Simulation summary

At the hybrid DFT (HSE06) level, Cd2GeSiAs4 (I-4) shows an average volume per atom of 24.7 A^3/atom.